Calculated properties

When CuInTe2 (chalcopyrite, I-42d) is measured, the thermal conductivity is 4.9 W/(m K) (300 K). When orthorhombic CuInTe2 (Pmn21, No. 31) is calculated with r2SCAN meta-GGA, the lowest zone-center optical phonon frequency (negative if imaginary) is 40.45 cm⁻¹, the Tr(κL)/3 at 300 K is 4.844 W/(m·K) and the mean κ_lat of the monoisotopic crystal at T = 300 K is 4.881 W/(m·K).

When tetragonal Sc2Au2CdCu (I4/mmm, No. 139) is calculated with r2SCAN meta-GGA, the lowest zone-center optical phonon frequency (negative if imaginary) is 35.93 cm⁻¹.

We ran r2SCAN meta-GGA on cubic CuAuSn (F-43m, No. 216) and found that its lowest zone-center optical phonon frequency (negative if imaginary) is 108.9 cm⁻¹.

When hexagonal LuSH (P63/mmc, No. 194) is calculated with PET-OMat-S (machine-learned potential), the lowest zone-center optical phonon frequency (negative if imaginary) is 88.02 cm⁻¹.

When YSc3In2N6 (P3m1) (+4.5% biaxial strain in the (10-10) plane, other dimensions held) is calculated with HSE06 hybrid DFT, the lowest zone-center optical phonon frequency (negative if imaginary) is 54.58 cm⁻¹.

We ran SevenNet-l3i5 (machine-learned potential) on rhombohedral Sc2NS (R-3m, No. 166) and found that its lowest zone-center optical phonon frequency (negative if imaginary) is 179.8 cm⁻¹.

We ran r2SCAN meta-GGA on MnCo2Sn (Fm-3m) (-3% uniaxial strain along [110]) and found that its lowest zone-center optical phonon frequency (negative if imaginary) is 202.8 cm⁻¹.

We ran PET-OMat-S (machine-learned potential) on rhombohedral Co3PtGeSi3 (R3, No. 146) (on the lattice of Co3NiGeSi3) and found that its lowest zone-center optical phonon frequency (negative if imaginary) is 129.9 cm⁻¹.

When tetragonal Na6S2Se (I4/mmm, No. 139) is calculated with DFT-LDA, the lowest zone-center optical phonon frequency (negative if imaginary) is 85.13 cm⁻¹.

When tetragonal Pt2AgGa (P4/mmm, No. 123) is calculated with PET-OMat-S (machine-learned potential), the lowest zone-center optical phonon frequency (negative if imaginary) is 63.03 cm⁻¹.

When trigonal MoTaC2 (P3m1, No. 156) is calculated with DFT (PBEsol), the lowest zone-center optical phonon frequency (negative if imaginary) is 101.2 cm⁻¹.

When monoclinic Zr6AlGa2N3 (C2/m, No. 12) is calculated with MACE-MPA-0 (machine-learned potential), the lowest zone-center optical phonon frequency (negative if imaginary) is 84.06 cm⁻¹.

We ran SevenNet-l3i5 (machine-learned potential) on trigonal CsIrO2 (P-3m1, No. 164) and found that its lowest zone-center optical phonon frequency (negative if imaginary) is 40.28 cm⁻¹.

We ran DFT (PBEsol) on trigonal ordered Mg0.5Zn0.5S (P3m1, No. 156) and found that its lowest zone-center optical phonon frequency (negative if imaginary) is 73.48 cm⁻¹, its Tr(κL)/3 at 300 K is 15.31 W/(m·K), its phonon thermal conductivity perpendicular to the c-axis at 300 K is 16.42 W/(m·K), its c-axis phonon thermal conductivity κph at T = 300 K is 13.09 W/(m·K) and its mean κ_lat of the monoisotopic crystal at T = 300 K is 15.93 W/(m·K).

We ran DFT (PBEsol) on rhombohedral Pt2NiCuAl2 (R3m, No. 160) (+6.75% shear strain between [1-100] and [11-20]) and found that its lowest zone-center optical phonon frequency (negative if imaginary) is 54.28 cm⁻¹.

When Hg2SSe (P-4m2) is calculated with r2SCAN meta-GGA, the lowest zone-center optical phonon frequency (negative if imaginary) is 11.95 cm⁻¹.

When Ge8SiC (Imm2) (-1.2% biaxial strain in the (001) plane) is calculated with DFT (PBEsol), the lowest zone-center optical phonon frequency (negative if imaginary) is 57.30 cm⁻¹.

We ran PET-OMAD-S (machine-learned potential) on rock-salt InN (Fm-3m) (-2.4% biaxial strain in the (110) plane) and found that its lowest zone-center optical phonon frequency (negative if imaginary) is 289.6 cm⁻¹.

We ran HSE06 hybrid DFT on Ti2Ru3Sb2 (R3m) and found that its lowest zone-center optical phonon frequency (negative if imaginary) is 124.6 cm⁻¹.

When tetragonal Cs2RuClBr5 (I4mm, No. 107) is calculated with PET-OMat-S (machine-learned potential), the lowest zone-center optical phonon frequency (negative if imaginary) is 30.30 cm⁻¹.

We ran GFN1-xTB (tight binding) on rhombohedral Ti2Se3 (R-3c, No. 167) (+0.5% biaxial strain in the (0001) plane) and found that its lowest zone-center optical phonon frequency (negative if imaginary) is 93.77 cm⁻¹.

When orthorhombic ordered Ba0.5Ca0.5PdO3 (Amm2, No. 38) is calculated with DFT (PBEsol), the lowest zone-center optical phonon frequency (negative if imaginary) is 89.07 cm⁻¹.

When inverse perovskite Sc3InN (-3.6% uniaxial strain along [110]) is calculated with optB88-vdW, the lowest zone-center optical phonon frequency (negative if imaginary) is 144.0 cm⁻¹.

When rhombohedral NaLi2BiBr6 (R-3, No. 148) (+2.25% biaxial strain in the (0001) plane) is calculated with DFT (PBEsol), the lowest zone-center optical phonon frequency (negative if imaginary) is 45.00 cm⁻¹, the average high-frequency dielectric constant is 3.765, the orientationally averaged refractive index in the long-wavelength limit is 1.940 and the optical anisotropy Δn (ne − no) is -0.218.

We ran MACE-MPA-0 (machine-learned potential) on trigonal ordered Hf0.75Ti0.25P (P3m1, No. 156) (at 7.5 GPa) and found that its lowest zone-center optical phonon frequency (negative if imaginary) is 83.56 cm⁻¹.

We ran PET-OMAD-S (machine-learned potential) on rhombohedral Na2Li2CaP2 (R-3m, No. 166) (on the lattice of Na2Li2SrP2) and found that its lowest zone-center optical phonon frequency (negative if imaginary) is 105.9 cm⁻¹.

When monoclinic ordered Sc0.25In0.25Al0.5N (C2/m, No. 12) (+1.6% biaxial strain in the (100) plane) is calculated with DFT (PBEsol), the lowest zone-center optical phonon frequency (negative if imaginary) is 158.6 cm⁻¹, the Tr(κL)/3 at 300 K is 9.581 W/(m·K) and the mean κ_lat of the monoisotopic crystal at T = 300 K is 9.585 W/(m·K).

We ran PET-MAD-S 1.6 (machine-learned potential) on trigonal ordered Ga1.5Al1.5PBi2 (P3m1, No. 156) and found that its lowest zone-center optical phonon frequency (negative if imaginary) is 24.76 cm⁻¹.

When cubic Pd3Zn (Pm-3m, No. 221) (+1.5% biaxial strain in the (001) plane, other dimensions held) is calculated with DFT (PBEsol), the lowest zone-center optical phonon frequency (negative if imaginary) is 128.2 cm⁻¹.

We ran PET-OMat-S (machine-learned potential) on monoclinic AlB3N3As (Cm, No. 8) and found that its lowest zone-center optical phonon frequency (negative if imaginary) is 145.3 cm⁻¹.

We ran DFT (PBEsol) on tetragonal FeRh2In (P4/mmm, No. 123) (at 9 GPa) and found that its lowest zone-center optical phonon frequency (negative if imaginary) is 147.1 cm⁻¹.

When tetragonal HgWO4 (I41/a, No. 88) is calculated with r2SCAN meta-GGA, the lowest zone-center optical phonon frequency (negative if imaginary) is 69.72 cm⁻¹.